Simulation summary

Task: estimate the TASK result for Cr2RuIr5 in I4/mmm (remark: doubtful).
Answer: net spin moment 0.31 μB per atom